First-principles data

crystal, symmetry, method, bulk modulus [GPa]
NiLiZn₅, P4/mmm, MACE-MPA-0 (machine-learned potential), 74